First-principles data

formula  symmetry  case  method  remark  d_min(Ti–S), q = +3 [angstrom]  d_min(Ti–S), q = +1 [angstrom]  d_min(Ti–S), q = -1 [angstrom]  d_min(Ti–S), q = -2 [angstrom]
triclinic Ge4SeS3  P-1, no. 2  titanium interstitial, chemically ordered alloy  HSE06 hybrid DFT  this charge state isn't settled  2.37  2.38  2.41  2.52